(Sc + V)-doped rutile TiO₂ (16-f.u. cell, Ti sites substituted with 1 Sc and 1 V), minimum-energy arrangement among those tried, cell and ions relaxed to zero stress, Cm, a ≤ b along the undistorted rutile axes, single-domain state, fixed cell, 0 K
functional: GGA-PBEsol
remark: the same calculation in r2SCAN+rVV10 missed its lab check; the cell is polar, so this may be a frozen ferroelectric's response; undoped rutile TiO2 comes out much too soft
average total (electronic + ionic) dielectric constant: 315
static k-value in the a direction: 260
static ε_r along b: 260
static permittivity parallel to the c axis: 425

Hf₀.₅Zr₀.₅O₂ with the monoclinic P21/c structure and dual cation substitution by Si (6.25%) and Ce (6.25%), stress-free, Hf₁₄Zr₁₄Si₂Ce₂O₆₄ SQS supercell, one configuration
functional: GGA-PBEsol
one third of the trace of the static dielectric tensor at fixed strain: 19.7
lowest eigenvalue of the clamped static dielectric tensor: 17.2
middle principal static relative permittivity at fixed strain: 19.6
maximum principal static dielectric constant, strain-clamped: 22.2

perovskite SrTiO3 with 6 Ba for Sr and 6 Hf for Ti in 8 formula units, one quasi-random cell, stress-free, space group Cm, pseudocubic axes a ≤ b ≤ c, single domain at 0 K and fixed strain
functional: r2SCAN+rVV10 with PBEsol's Born charges and ε∞
remark: this method missed its lab check; the cell is polar, so this may be a frozen ferroelectric's response; omits the quantum motion that keeps real SrTiO3 non-polar
average total (electronic + ionic) dielectric constant: 50.0
static k-value in the a direction: 57.7
static ε_r along b: 57.7
static permittivity parallel to the c axis: 34.4

polar orthorhombic (Pca21) HfO2 with Mg on 6.25% of the cation sites and Mo on 6.25% of the cation sites, stress-free, one quasi-random Hf28Mg2Mo2O64 cell
functional: HSE06
one third of the trace of the static dielectric tensor at fixed strain: 23.4
static relative permittivity ε_r along the long axis a at constant strain: 19.2
clamped static relative permittivity along b: 25.4
ε_33^S (static, polar axis c): 25.6

HfO₂:(Mg,Ta) in the polar Pca2₁ phase, on 3.12% and 6.25% of cation sites respectively, stress-free, Hf₂₉Ta₂MgO₆₄ SQS supercell, one configuration
functional: r²SCAN
one third of the trace of the static dielectric tensor at fixed strain: 22.2
static relative permittivity ε_r along the long axis a at constant strain: 19.6
clamped static relative permittivity along b: 24.4
ε_33^S (static, polar axis c): 22.6

(Zn + Sb)-doped rutile TiO₂ (12-f.u. cell, Ti sites substituted with 4 Zn and 8 Sb), most stable ordering found, relaxed to zero stress, space group P42/mnm, a ≤ b in the undistorted rutile cell, single domain at 0 K, clamped lattice
functional: GGA-PBEsol
remark: the same calculation in r2SCAN+rVV10 missed its lab check; the gap is narrow, which makes responses unsure; undoped rutile TiO2 comes out much too soft
average total (electronic + ionic) dielectric constant: 13.2
static k-value in the a direction: 14.3
static ε_r along b: 14.3
static permittivity parallel to the c axis: 10.9

tetragonal (P42/nmc) Hf0.75Zr0.25O2 with Ba on 6.25% of the cation sites and compensating vacancies on 3.12% of the O sites, stress-free, one quasi-random Hf23Zr7Ba2O62 cell
functional: r2SCAN+rVV10
remark: this method missed its lab check; the tetragonal cell is distorted, and is tetragonal only on average; linear only in small fields
one third of the trace of the static dielectric tensor at fixed strain: 28.6
lowest eigenvalue of the clamped static dielectric tensor: 23.2
middle principal static relative permittivity at fixed strain: 28.4
maximum principal static dielectric constant, strain-clamped: 34.3

periodic anatase TiO₂/ZrO₂ (001) heterostructure, 2+1 cation planes per period, relaxed, C2/c, ideal anatase axes a ≤ b, single-domain at 0 K, no strain relaxation under field
functional: GGA-PBEsol
remark: the same calculation in r2SCAN+rVV10 missed its lab check
average total (electronic + ionic) dielectric constant: 40.5
out-of-plane static dielectric constant: 23.0
static k-value in the a direction: 49.2
static ε_r along b: 49.2
static permittivity parallel to the c axis: 23.0

anatase-type TiO₂ doped with 1 Ti-site La and 1 O-site Cl per 16 formula units, lowest-energy configuration found, relaxed to zero stress, space group P1, parent anatase axes with a ≤ b, single domain at 0 K and constant strain
functional: r2SCAN+rVV10 with PBEsol's Born charges and ε∞
remark: this method missed its lab check; the cell is polar, so this may be a frozen ferroelectric's response
average total (electronic + ionic) dielectric constant: 35.7
static k-value in the a direction: 41.5
static ε_r along b: 42.4
static permittivity parallel to the c axis: 23.4

baddeleyite-type (P21/c) HfO₂ with Sr substituting 3.12% of the cations, dopant-compensating vacancies on 1.56% of the O sites and additional uncompensated vacancies on 1.56% of the O sites, stress-free, Hf₃₁SrO₆₂ SQS supercell, one configuration
functional: r²SCAN
remark: not checked against measurements
one third of the trace of the static dielectric tensor at fixed strain: 17.9
orientationally averaged ε_∞: 4.66
lowest eigenvalue of the clamped static dielectric tensor: 14.8
middle principal static relative permittivity at fixed strain: 18.7
maximum principal static dielectric constant, strain-clamped: 20.0

(Ge, Ce)-codoped t-Hf₀.₅Zr₀.₅O₂ (P42/nmc) with dopants on 6.25% and 6.25% of cation sites, respectively, stress-free, Hf₁₄Zr₁₄Ge₂Ce₂O₆₄ SQS supercell, one configuration
functional: GGA-PBEsol
remark: the same calculation in r2SCAN+rVV10 missed its lab check; functionals disagree widely
one third of the trace of the static dielectric tensor at fixed strain: 34.3
lowest eigenvalue of the clamped static dielectric tensor: 30.9
middle principal static relative permittivity at fixed strain: 31.7
maximum principal static dielectric constant, strain-clamped: 40.2

perovskite KNbO3, (110) film at -2% biaxial strain, space group Amm2, pseudocubic axes a ≤ b, single domain at 0 K and fixed strain
functional: r2SCAN+rVV10 with PBEsol's Born charges and ε∞
remark: this method missed its lab check; the cell is polar, so this may be a frozen ferroelectric's response
average total (electronic + ionic) dielectric constant: 83.8
out-of-plane static κ: 26.7
static k-value in the a direction: 30.4
static ε_r along b: 30.4
static permittivity parallel to the c axis: 191

RP-phase Sr₄Ti₃O₁₀ with 1 Ca_Sr per 2 f.u., stress-free, space group P1, the ideal Ruddlesden-Popper cell's axes a ≤ b, single domain at 0 K and fixed strain
functional: r2SCAN+rVV10 with PBEsol's Born charges and ε∞
remark: this method missed its lab check; the cell is polar, so this may be a frozen ferroelectric's response
average total (electronic + ionic) dielectric constant: 146
static k-value in the a direction: 228
static ε_r along b: 169
static permittivity parallel to the c axis: 40.8

GdScO₃ perovskite, film orientation (110), biaxial strain -2%, space group Pnma (No. 62), pseudocubic frame with a ≤ b, single domain, temperature 0 K, constant strain
functional: GGA-PBEsol
remark: not checked against measurements
average total (electronic + ionic) dielectric constant: 26.0
out-of-plane static κ: 23.0
static k-value in the a direction: 25.3
static ε_r along b: 25.3
static permittivity parallel to the c axis: 27.4

Eu-doped m-ZrO₂ (P21/c), 6.25 cat% Eu, with 1.56% compensating O vacancies, stress-free, Zr₃₀Eu₂O₆₃ SQS supercell, one configuration
functional: HSE06
one third of the trace of the static dielectric tensor at fixed strain: 19.2
lowest eigenvalue of the clamped static dielectric tensor: 16.6
middle principal static relative permittivity at fixed strain: 19.7
maximum principal static dielectric constant, strain-clamped: 21.4

HfO₂:(Al,P) in the polar Pca2₁ phase, on 3.12% and 3.12% of cation sites respectively, stress-free, Hf₃₀AlPO₆₄ SQS supercell, one configuration
functional: r2SCAN+rVV10
remark: a more distorted form of the stress-free polar phase is lower
one third of the trace of the static dielectric tensor at fixed strain: 21.9
static relative permittivity ε_r along the long axis a at constant strain: 18.6
clamped static relative permittivity along b: 23.2
ε_33^S (static, polar axis c): 24.0

Al-substituted ZrO₂ in the tetragonal P42/nmc structure (12.5% of cation sites, filled layer by layer in adjacent planes normal to the polar phase's c axis) with charge-balancing vacancies on 3.12% of the O sublattice, Zr₂₈Al₄O₆₂ periodic cell, no epitaxial constraint, relaxed lattice
functional: LDA
remark: the same calculation in r2SCAN+rVV10 missed its lab check; the cell is held, and may deform if free; functionals disagree widely
one third of the trace of the static dielectric tensor at fixed strain: 44.0
lowest eigenvalue of the clamped static dielectric tensor: 21.7
middle principal static relative permittivity at fixed strain: 45.5
maximum principal static dielectric constant, strain-clamped: 64.9

cerium-doped HfO₂ in the polar Pca2_1 phase, Ce on 12.5% of cation sites, (001)-oriented film at -2% biaxial strain, single Hf₂₈Ce₄O₆₄ special quasirandom structure
functional: LDA
remark: not checked against measurements
one third of the trace of the static dielectric tensor at fixed strain: 22.5
static relative permittivity ε_r along the film normal at constant strain: 24.1
orientationally averaged ε_∞: 5.53
static relative permittivity ε_r along the long axis a at constant strain: 19.8
clamped static relative permittivity along b: 23.6
ε_33^S (static, polar axis c): 24.1

tetragonal (P42/nmc) Hf0.5Zr0.5O2 with Ti on 12.5% of the cation sites, clamped to the polar phase's (111) plane at +2% biaxial strain, in its own lowest orientation, one quasi-random Hf14Zr14Ti4O64 cell
functional: r2SCAN+rVV10
remark: this method missed its lab check; the tetragonal cell is distorted, and is tetragonal only on average; linear only in small fields
one third of the trace of the static dielectric tensor at fixed strain: 47.3
zero-frequency out-of-plane permittivity, strain-clamped, with the fourfold axis roughly 55° from the film normal: 37.3
lowest eigenvalue of the clamped static dielectric tensor: 18.5
middle principal static relative permittivity at fixed strain: 45.4
maximum principal static dielectric constant, strain-clamped: 77.8

perovskite BaTiO₃:Na,Ta (1 Na_Ba + 1 Ta_Ti per 8 f.u.), single SQS, zero stress, Cm, pseudocubic a ≤ b ≤ c, monodomain, 0 K, clamped
functional: LDA
remark: the same calculation in r2SCAN+rVV10 missed its lab check; the cell is polar, so this may be a frozen ferroelectric's response
average total (electronic + ionic) dielectric constant: 75.9
static k-value in the a direction: 80.5
static ε_r along b: 80.5
static permittivity parallel to the c axis: 66.9

HfO₂ with the monoclinic P21/c structure and dual cation substitution by Mg (3.12%) and Mo (3.12%), stress-free, Hf₃₀MgMoO₆₄ SQS supercell, one configuration
functional: r²SCAN
one third of the trace of the static dielectric tensor at fixed strain: 18.4
lowest eigenvalue of the clamped static dielectric tensor: 15.0
middle principal static relative permittivity at fixed strain: 19.2
maximum principal static dielectric constant, strain-clamped: 21.1

Sr-doped m-Hf₀.₅Zr₀.₅O₂ (P21/c), 6.25 cat% Sr, with 3.12% compensating O vacancies, epitaxially strained to the (001) plane of the polar phase at +2% biaxial strain, in its own lowest-energy orientation, single Hf₁₅Zr₁₅Sr₂O₆₂ SQS
functional: LDA
remark: not checked against measurements
one third of the trace of the static dielectric tensor at fixed strain: 18.3
clamped static ε_⊥ with the long axis and the twofold axis in-plane: 20.5
orientationally averaged ε_∞: 4.99
lowest eigenvalue of the clamped static dielectric tensor: 15.6
middle principal static relative permittivity at fixed strain: 18.7
maximum principal static dielectric constant, strain-clamped: 20.5

8-formula-unit SrTiO₃ perovskite supercell with 1 Pb substituted for Sr, stress-free, space group R3, pseudocubic axes a ≤ b ≤ c, single domain at 0 K and fixed strain
functional: LDA
remark: the same calculation in r2SCAN+rVV10 missed its lab check; a very soft mode makes the permittivity uncertain along one axis; the cell is polar, so this may be a frozen ferroelectric's response; omits the quantum motion that keeps real SrTiO3 non-polar
average total (electronic + ionic) dielectric constant: 311
static k-value in the a direction: 311
static ε_r along b: 311
static permittivity parallel to the c axis: 311

periodic stack of TiO₂ and SnO₂ (101) layers sharing one rutile lattice, 3 and 1 cation planes in turn, stress-free, space group Pc, the ideal rutile cell's axes, single domain at 0 K and fixed strain
functional: GGA-PBEsol
remark: the same calculation in r2SCAN+rVV10 missed its lab check; the rutile cell can't hold a distortion that may lower it; functionals disagree on whether it's polar; the cell is polar, so this may be a frozen ferroelectric's response; undoped rutile TiO2 comes out much too soft
average total (electronic + ionic) dielectric constant: 64.9
out-of-plane static dielectric constant: 43.8
static k-value in the a direction: 63.1
static ε_r along b: 78.6
static permittivity parallel to the c axis: 53.1